Calculated properties

The neutral platinum vacancy in PtS (#131) was studied in DFT-r2SCAN, where its M_tot(with vacancy) − M_tot(pristine) equals 0.00 μB.
Within r2SCAN+U+rVV10, Ba16CdMn7I48 (P-1) is found to have an average volume per atom of 40 Å^3/atom.
Within RPBE, the (0001) facet of Ba4O3 (#166) is found to have a RPBE adsorption energy of N of -0.45 eV.
Ba2MgAsP (#36) was studied in DFT-r2SCAN, where its elastic shear modulus equals 24 GPa and its modulus of elasticity in tension equals 60 GPa.
Cr3N (#20) was studied in DFT-r2SCAN, where its maximum atomic magnetic moment μ_max equals 2.34 μB, its μ_0M equals 0.00 T, its abs((N_↑ − N_↓)/(N_↑ + N_↓)) at E_F equals 0.00 % and its magnetic energy difference ΔE = E_other − E_FM (lowest-energy other order) equals -254 meV per magnetic atom.
NiGa3(NO2)4(NO3)16 (P1) was studied in r2SCAN+rVV10, where its average volume per atom equals 12 Å^3/atom.
CdPd7Se16O40 (#2) was studied in HSE06+D3, where its computed SOC-corrected band gap equals 3.03 eV, its density equals 4.97 g/cc and its decomposition energy (negative if stable) equals 8 meV/atom.
FeCoNi2 (#123) was studied in DFT-r2SCAN, where its E_f equals -0.1 eV atom⁻¹.
Within the RPA on parting layers (on PBEsol's orbitals, with r2SCAN+D4's spacing and relaxation), ZrP2O6F2 (#164) is found to have an ACFDT-RPA exfoliation energy E_exf of 10.1 meV Å⁻².
HgGa2S2 (#166) was studied in rev-vdW-DF2, where its density equals 5.47 g/cc and its decomposition energy (negative if stable) equals 23 meV/atom.
Within r2SCAN+U, Ca3HfV12O32 (#12) (remark: the magnetic order is undecided) is found to have a maximum atomic magnetic moment μ_max of 1.41 μB, a μ_0M of 0.11 T and a magnetic energy difference ΔE = E_other − E_FM (lowest-energy other order) of 0.0 meV per magnetic atom.
Within r2SCAN+rVV10, Ag16CuZn7Sn8Te8S24 (#8) is found to have an E_f of -0.4 eV atom⁻¹.
FeCoP (Pnma) was studied in revTPSS, where its net spin moment equals 0.7 μ_B/atom.
Within DFT-r2SCAN, CsAuTe (#51) is found to have an E_f of -0.8 eV atom⁻¹.
Ba2SiTe4 (#11) was studied in DFT-r2SCAN, where its bulk modulus B equals 23 GPa.
Palladium at an interstitial site in ZnInAsSe (#160) was studied in the study of a defect in DD-RSH-CAM (with r2SCAN+rVV10's lattice and size correction), where its DD-RSH-CAM donor transition level below the conduction band minimum equals 0.83 eV and its min(E_T − E_V, E_C − E_T) for the deepest defect level in DD-RSH-CAM equals 0.46 eV.
Within DFT-HSE06, BaLa2PtO5 (#127) is found to have a computed energy gap of 3.7 eV.
Within DFT-PBEsol, beta-Nb2N is found to have an average volume per atom of 13 Å^3/atom.
Ag4Cu8RhP3S16 (#8) was studied in DFT-HSE06, where its computed energy gap equals 1.1 eV.
TlAgTe (#62) was studied in DFT-HSE06, where its computed minimum direct band gap equals 1.22 eV and its computed SOC-corrected band gap equals 0.81 eV.
Within DFT-HSE06, NdPa2O6 (#71) (remark: 4f moments left out) is found to have a maximum atomic magnetic moment μ_max of 0.75 μB, a μ_0M of 0.00 T and a magnetic energy difference ΔE = E_other − E_FM (lowest-energy other order) of -35 meV per magnetic atom.
Within r2SCAN+rVV10, La6TaO12 (R-3) is found to have an E_f of -3.6 eV atom⁻¹.
Y2NICl2 (#12) was studied in r2SCAN+rVV10, where its bulk modulus B equals 25 GPa.
CuSn (P213) was studied in r2SCAN+rVV10, where its net spin moment equals 0.0 μ_B/atom.